Computed values

At the LAK level, monoclinic Ir3SeSTe4 [Cm, no. 8] shows a calculated band gap Eg of 0.0 eV.

According to DFT (r2SCAN), rhombohedral Mg4PdAg2Sn [R-3m, no. 166] has a lattice parameter a of 4.687 angstrom and a c-axis lattice parameter of 23.52 angstrom.

According to r2SCAN+rVV10, monoclinic Cu2ZnSiO4 [C2/m, no. 12] has a volume of 10 Å^3/atom.

At the DFT (PBEsol) level, rhombohedral Ba2AuSi [R3m, no. 160] shows a softest optical mode frequency at q = 0 (negative if unstable) of 57.49 cm^-1.

According to optB88-vdW, tetragonal WCoGe2Si2 [P4/mmm, no. 123] has a near-Fermi-level density of states (DOS, window half-width ≈ 0.4 eV) of 0.353 states/eV per atom.

According to hybrid DFT (HSE06), Zn on the Ca site in monoclinic monocalcium aluminate [P2_1/m, no. 11] (1 in every 4 substituted) has a calculated largest Eg near the Fermi energy of 5.660 eV and a calculated gap between the highest occupied and lowest unoccupied levels of 5.660 eV.

At the MACE-MPA-0 (machine-learned potential) level, double perovskite Ba2YOsO6(110) surface (5.9 Å thick) (remark: not the ground state) shows a specific surface energy of 1.1 J/m^2.

According to DFT (r2SCAN), a neutral Zn-on-Au antisite (14-fold site) in Mg3Sc2Au2Zn [P-4m2] (32-atom cell) has a mean radial shift ⟨Δr⟩ of the defect's first neighbours (negative if inward) of 0.005 angstrom and a largest host-atom relaxation distance of 0.043 angstrom.

At the DFT (r2SCAN) level, tetragonal Ba2AgSbO6 [I4/m, no. 87] shows an electron band mass of 2.31 m0.

At the HISS level, Ca2CuNiSi4 [Imm2] shows a near-Fermi-level density of states (DOS, window half-width ≈ 0.4 eV) of 0.209 states/eV per atom and an alloy formation enthalpy from the P63/mmc parent compounds CaNiSi2 and CaCuSi2 of -16.35 meV per atom.

According to r2SCAN+D3(BJ)-ATM, tetragonal RbK2PtO4(100) surface [I-4m2, no. 119] (15.8 Å thick) has a work function of 4.6 eV.

At the DFT (r2SCAN) level, Ni5Ga2Sb [I4/mmm] shows a lattice parameter a of 3.741 angstrom, a c-axis lattice parameter of 14.04 angstrom, a ρ of 9.373 g/cm3, an average nearest-neighbor distance of 2.498 angstrom and a shortest interatomic contact of 2.454 angstrom.

According to hybrid DFT (HSE06), Ca6SnSiNF [F-43m] has a threshold energy for strong absorption (10 per micrometer) of 1.426 eV, an optical reflectivity at a wavelength of 589 nm of 34.02 %, an optical constant n at 589 nm of 3.457, an Im(ñ) at 589 nm of 1.046, an optical constant n at 193 nm of 0.994 and an Im(ñ) at 193 nm of 1.584.

At the hybrid DFT (HSE06) level, tetragonal LaPtRhGe2 [P4/nmm, no. 129] shows a near-Fermi-level density of states (DOS, window half-width ≈ 0.2 eV) of 0.322 states/eV per atom.

At the DFT (r2SCAN) level, LuSc3HfN4 [Cm] shows a calculated band gap Eg of 0.0 eV.

According to v2-sregTM, tetragonal CuZn2Al(100) surface [I4/mmm, no. 139] (7.5 Å thick) has a work function of 4.5 eV.

According to DFT (r2SCAN), tetragonal Rb3PdF5 [P4/mbm, no. 127] has a lattice parameter a of 7.409 angstrom and a c-axis lattice parameter of 6.420 angstrom. Experimentally, it has a = 7.467, c = 6.497 Å (Rb3PdF5 type).

According to DFT (PBEsol), Pb at a substitutional site in tetragonal aluminum [I4/mmm, no. 139] (1 in every 36 substituted) has a substitution energy of 1.3 eV.

According to r2SCAN+D3(BJ), a neutral H interstitial defect in orthorhombic ordered GaSe0.75S0.25 [Pmn2_1, no. 31] (cell size N_atoms = 32) has a largest host-atom relaxation distance of 0.519 angstrom.

At the r2SCANh level, neutral S on the Te site (site 2 of 2) in monoclinic Cd8S3Se3Te2 [Pm, no. 6] (cell size N_atoms = 32) shows a calculated largest Eg near the Fermi energy of 1.493 eV and a calculated gap between the highest occupied and lowest unoccupied levels of 1.493 eV.

At the PBEsol+DMFT level, trigonal SrFeO6I(11-20) surface [P312, no. 149] (10.4 Å thick) (remark: not the ground state) shows a calculated band gap Eg of 1.2 eV.

At the hybrid DFT (HSE06) level, orthorhombic MgSc6Cu5 [Cmmm, no. 65] (remark: doubtful: it includes the strain energy of another functional's geometry) shows a ΔEf of -0.2 eV atom⁻¹.

According to DFT (r2SCAN), In on the vanadium site in B2 VRu (1 in every 16 substituted) has a substitution energy of 0.2 eV.

According to MACE-MPA-0 (machine-learned potential), SrMgZn2F8 [Cmmm] has a volume of 14 Å^3/atom.